{"compound": "gaseous LaCl3(PMe3)⁺", "system": "doublet, cation of: trichloro(trimethylphosphine)lanthanum", "method": "ωB97X-D3(BJ)", "ZPVE [eV]": 3.204}
{"compound": "gaseous Cr(C2H4)(CO)5⁻", "system": "doublet, in loosely held pieces, anion of: pentacarbonyl(ethylene)chromium", "method": "ωB97X-D3(BJ)", "ZPVE [eV]": 2.547}